[rev-vdW-DF2] breakdown of COH already adsorbed on molybdenum (110) into OH* and adsorbed C (remark: this method missed its lab check): activation barrier from the adsorbed reactant = 0.70 eV
[RPBE//rev-vdW-DF2] the reaction CHOH* → CH* + OH* on Ru(10-11): activation barrier from the adsorbed reactant = 0.39 eV